## La12BiNb3O28 [Pm]
HSE06 results
formation energy: -3.25 eV per atom

## Y₇In₃O₂ [I4/mmm], (001) slab
RPBE results
adsorption energy of N by RPBE: -0.97 eV

## NaNbN₂ [P3₁21]
r2SCAN results
calculated least direct gap: 2.40 eV

## KNa5(C2O4)3 [P-1]
r²SCAN+rVV10 results
bulk modulus: 42 GPa